ZB GaAs, complex formed by a N substitutional on As and an O substitutional on As, charge 0, spin 1/2, about Cs symmetry, nucleus: As with 4 Ga at 2.45 to 2.46 Å, 6.28 Å from the atom with the most spin, mean of 2 alike by DD-PBE0 on HSE06 geometries (remark: this charge is never the stable one) -> net spin within the atom's Voronoi cell 0.016 electrons
hexagonal La2O3 (space group P-3m1), F on O's site next to Zr on La's site, charge -1, spin 1/2, on the O site with 6 La at a mean 2.73 Å, about C1 symmetry, nucleus: F with 5 La at 2.61 to 2.93 Å and 2 O at 2.94 to 2.98 Å, part of the defect, 2.77 Å from the atom with the most spin by PBEsol on HSE06 geometries (remark: the cell is far too small for this state) -> net spin within the atom's Voronoi cell 0.002 electrons
HfZrO4 (space group Pc), La on Hf's site next to W on Hf's site, polar orthorhombic phase, Hf and Zr in alternate (001) planes, charge -2, spin 3/2, about C1 symmetry, nucleus: Hf with 7 O at 2.03 to 2.28 Å, 3.78 Å from the atom with the most spin by PBEsol on HSE06 geometries -> net spin within the atom's Voronoi cell 0.012 electrons
cubic GaP, Li substitutional on Ga, charge -1, spin 1/2, about C3v symmetry, nucleus: Ga with 4 P at 2.31 to 2.38 Å, 4.6 Å from the atom with the most spin, mean of 6 alike by HSE06 hybrid DFT -> net spin within the atom's Voronoi cell -0.001 electrons
4H-SiC, interstitial Rh atom, 4H polytype, charge 0, spin 1/2, about C1 symmetry, nucleus: Si with 4 C at 1.85 to 2.01 Å and 1 Rh at 2.30 Å, 1.93 Å from the atom with the most spin by PBEsol on HSE06 geometries -> net spin within the atom's Voronoi cell 0.004 electrons
rutile SnO2 (space group #136), Hg substitutional on Sn, charge +1, spin 1/2, about C2h symmetry, nucleus: Sn with 6 O at 2.03 to 2.07 Å, 2.04 Å from the atom with the most spin, mean of 2 alike by PBEsol on HSE06 geometries -> net spin within the atom's Voronoi cell 0.000 electrons
Si-I, complex formed by a substitutional Au dopant and an interstitial Cr atom, charge 0, spin 3/2, about C3v symmetry, nucleus: Cr with 9 Si at 2.51 to 2.75 Å and 1 Au at 2.61 Å, part of the defect and with the most spin by DD-PBE0 on HSE06 geometries (remark: may be spin-contaminated; sensitive to the k-mesh) -> net spin within the atom's Voronoi cell 3.288 electrons
zinc-blende Si0.5Ge0.5 (space group #216), Pd substitutional on Si, an ordered alloy, charge -1, spin 1/2, about C1 symmetry, nucleus: Si with 4 Ge at 2.40 to 2.41 Å, 3.99 Å from the atom with the most spin, mean of 2 alike by PBEsol on HSE06 geometries (remark: not the lowest state that a search found; the ground state is unsure; sensitive to the k-mesh) -> net spin within the atom's Voronoi cell 0.017 electrons
BN (space group #216), complex formed by a Mg substitutional on B and a Mg substitutional on B, charge 0, spin 1, about C2v symmetry, nucleus: B with 4 N at 1.47 to 1.59 Å, 1.47 Å from the atom with the most spin, mean of 2 alike by r2SCAN on HSE06 geometries (remark: probably depends on the cell's size) -> net spin within the atom's Voronoi cell -0.006 electrons
monoclinic HfO2, complex formed by a Mg substitutional on Hf and an Y substitutional on Hf, charge 0, spin 1/2, about C1 symmetry, nucleus: Mg with 6 O at 1.98 to 2.30 Å, part of the defect, 2.3 Å from the atom with the most spin by PBEsol on HSE06 geometries -> net spin within the atom's Voronoi cell 0.003 electrons
cubic Y2O3 (space group #206), Sn substitutional on Y, charge -2, spin 1/2, on the Y site with 6 O at a mean 2.28 Å, about C3 symmetry, nucleus: Y with 6 O at 2.21 to 2.36 Å, 3.56 Å from the atom with the most spin, mean of 3 alike by HSE06 hybrid DFT (remark: this charge is never the stable one) -> net spin within the atom's Voronoi cell 0.062 electrons, atomic s spin population ρs (PAW sphere) 0.001 electrons, p contribution to the site's PAW-sphere spin magnetisation 0.010 electrons, d-projected spin magnetization within the atom's PAW sphere 0.029 electrons, atomic f spin population ρf (PAW sphere) 0.003 electrons
wurtzite AlN, Re substitutional on Al, charge +2, spin 1, about C3v symmetry, nucleus: Re with 4 N at 1.91 to 1.97 Å, part of the defect and with the most spin by PBEsol on HSE06 geometries -> net spin within the atom's Voronoi cell 1.268 electrons
monoclinic ZrO2, Se substitutional on O, charge +1, spin 1/2, on the O site with 3 Zr at a mean 2.09 Å, about C1 symmetry, nucleus: Se with 2 O at 2.42 to 2.58 Å and 4 Zr at 2.52 to 2.95 Å, part of the defect and with the most spin by PBEsol on HSE06 geometries (remark: this charge is never the stable one) -> net spin within the atom's Voronoi cell 0.475 electrons
HfSiO4 (space group I41/amd), Sb on Hf's site, charge 0, spin 1/2, about D2d symmetry, nucleus: Si with 4 O at 1.62 Å, 3.01 Å from the atom with the most spin, mean of 2 alike by DD-PBE0 on HSE06 geometries (remark: this charge is never the stable one) -> net spin within the atom's Voronoi cell 0.004 electrons
wurtzite ZnO, complex formed by a Cu substitutional on Zn and a N substitutional on O, charge -1, spin 1/2, about C3v symmetry, nucleus: Cu with 1 N at 1.87 Å and 3 O at 2.04 Å, part of the defect and with the most spin by DD-PBE0 on HSE06 geometries -> net spin within the atom's Voronoi cell 0.683 electrons
zinc-blende InP, complex formed by a P-site vacancy and an interstitial H atom, charge +1, spin 1/2, about Cs symmetry, nucleus: In with 4 P at 2.55 to 2.56 Å, 4.23 Å from the atom with the most spin, mean of 2 alike by PBEsol on HSE06 geometries (remark: this charge is never the stable one) -> net spin within the atom's Voronoi cell 0.019 electrons